Ge2Si in Pm, neutral interstitial oxygen (O_{i}), supercell of 24 atoms, under silicon-rich conditions by vdW-DF-cx (remark: doubtful: it includes the strain energy of another functional's geometry) -> energy of formation -3.10 eV
Si2CN4 in Aea2, (100) surface, 8.3 Å film by HSE06@PBE -> theoretical minimum direct band gap 5.113 eV